A Cl atom (bonded to 3 Ir of the surface; one of 2 alike) of the adsorbed product of the step TiCl3* → TiCl2* + Cl* (earlier: TiCl4 dissociates at its bond to Cl) on clean Ir(111) (coverage 0.98 × 10¹⁴ cm⁻²) was studied in r²SCAN ΔSCF on r²SCAN+rVV10 geometries (remark: its lab check passed, but had no case like this; the product may have lower forms), where its Cl 2p3/2 core-level binding energy relative to E<sub>F</sub> (calibrated against one experimental peak) equals 198.70 eV.

Within r²SCAN ΔSCF on r²SCAN+rVV10 geometries, a Cl atom (bonded to Mo, and to Ru of the surface) of intact adsorbed MoOCl4 on Ru(0001), with a quarter layer of O in hcp hollows (2×2) (coverage 0.99 per nm²) (remark: its lab check passed, but had no case like this; at best metastable, as a reacted form is lower) is found to have a Cl 2p3/2 core-level binding energy relative to E<sub>F</sub> (calibrated against one experimental peak) of 197.89 eV.

A Cl atom (bonded to Al of the surface) of reacted NbCl5 (split into Cl4Nb (on Al and O) and Cl (on Al)) on pristine α-Al<sub>2</sub>O<sub>3</sub>(0001) (coverage 0.73 × 10¹⁴ cm⁻²) was studied in r²SCAN ΔSCF on r²SCAN+rVV10 geometries (remark: its lab check passed, but had no case like this; other products may be lower), where its Cl 2p3/2 binding energy (referenced to the vacuum level of the adsorbate-free surface, calibrated to one measured line) equals 202.97 eV.

Within PBEsol ΔSCF on r²SCAN+rVV10 geometries, a Cl atom (bonded to Al and 2 Ru of the surface; one of 2 alike) of reacted NbCl5 (split into Cl3Nb (on Al and Ru) and 2 × Cl (on Al and Ru)) on clean RuAl(110) (coverage 1.00 × 10¹⁴ cm⁻²) (remark: its lab check passed, but had no case like this; other products may be lower) is found to have a Cl 2p3/2 core-level binding energy relative to E<sub>F</sub> (calibrated against one experimental peak) of 198.92 eV.

A Cl atom (bonded to Si of the surface) of reacted Si2Cl6 (split into Cl5Si2 (on Si) and Cl (on Si)) on clean Si(100)-p(2×2) with buckled dimers (coverage 0.85 × 10¹⁴ cm⁻²) was studied in r²SCAN ΔSCF on r²SCAN+rVV10 geometries (remark: its lab check passed, but had no case like this; other products may be lower), where its Cl 2p3/2 binding energy (referenced to the vacuum level of the adsorbate-free surface, calibrated to one measured line) equals 204.03 eV.

Within RPBE ΔSCF on r²SCAN+rVV10 geometries, a Cl atom (bonded to B, and to Ni of the surface) of intact adsorbed BCl3 on NiSi(010) (clean surface, Pnma indexing, b = shortest axis) (coverage 0.89 × 10¹⁴ cm⁻²) (remark: its lab check passed, but had no case like this; the thin slab distorts; the surface is metastable, as it has a lower form; at best metastable, as a reacted form is lower) is found to have a Cl 2p3/2 core-level binding energy relative to E<sub>F</sub> (calibrated against one experimental peak) of 199.26 eV.

A Cl atom (in Cl5Si2; bonded to Si; one of 4 alike) of reacted Si2Cl6 (split into Cl5Si2 (on O and Zn) and Cl (on Ga)) on clean amorphous InGaZnO<sub>4</sub> surface (coverage 0.86 × 10¹⁴ cm⁻²) was studied in r²SCAN ΔSCF on r²SCAN+rVV10 geometries (remark: its lab check passed, but had no case like this; one small patch, and a learned potential made the glass; other products may be lower), where its Cl 2p3/2 binding energy (referenced to the vacuum level of the adsorbate-free surface, calibrated to one measured line) equals 205.68 eV.

A Cl atom (in Cl4HMoO; bonded to Mo; one of 4 alike) of the adsorbed product of the step O-H* + MoOCl4 → O-MoCl4(OH)* on silanol-terminated SiO<sub>2</sub> (α-cristobalite, (101) face) with 4.9 single ≡Si–OH sites per nm² (coverage 0.61 × 10¹⁴ cm⁻²) was studied in HSE06 ΔSCF on r²SCAN+rVV10 geometries (remark: its lab check passed, but had no case like this; the product may have lower forms), where its Cl 2p3/2 binding energy (referenced to the vacuum level of the adsorbate-free surface, calibrated to one measured line) equals 204.64 eV.

A Cl atom (in ClSn; bonded to Sn, and to Al of the surface) of reacted SnCl4 (split into Cl3Sn (on Al and Ni) and Cl (on Al and Ni)) on clean NiAl(110) (coverage 1.08 × 10¹⁴ cm⁻²) was studied in r²SCAN ΔSCF on r²SCAN+rVV10 geometries (remark: its lab check passed, but had no case like this; other products may be lower), where its Cl 2p3/2 core-level binding energy relative to E<sub>F</sub> (calibrated against one experimental peak) equals 198.39 eV.

Within r²SCAN ΔSCF on r²SCAN+rVV10 geometries, a Cl atom (in Cl3Hf; bonded to Hf, and to Ga of the surface; one of 2 alike) of the adsorbed product of the step HfCl4 → HfCl3* + Cl* on clean (010) surface of β-Ga<sub>2</sub>O<sub>3</sub> (coverage 0.73 × 10¹⁴ cm⁻²) (remark: its lab check passed, but had no case like this; the surface is metastable, as it has a lower form; the product may have lower forms) is found to have a Cl 2p3/2 binding energy (referenced to the vacuum level of the adsorbate-free surface, calibrated to one measured line) of 205.31 eV.

A Cl atom (bonded to 3 Mo of the surface; one of 2 alike) of reacted SiH2Cl2 (split into SiH2 (on Mo) and 2 × Cl (on Mo)) on clean Mo(110) (coverage 0.89 × 10¹⁴ cm⁻²) was studied in r²SCAN ΔSCF on r²SCAN+rVV10 geometries (remark: its lab check passed, but had no case like this; other products may be lower), where its Cl 2p3/2 core-level binding energy relative to E<sub>F</sub> (calibrated against one experimental peak) equals 199.34 eV.

Within RPBE ΔSCF on r²SCAN+rVV10 geometries, a Cl atom (in Cl3MoO; bonded to Mo, and to 2 Cu of the surface) of the adsorbed product of the step MoOCl4 → MoOCl3* + Cl* on bare Cu(111) (coverage 1.14 per nm²) (remark: its lab check passed, but had no case like this; may be in another magnetic state; the product may have lower forms) is found to have a Cl 2p3/2 core-level binding energy relative to E<sub>F</sub> (calibrated against one experimental peak) of 198.48 eV.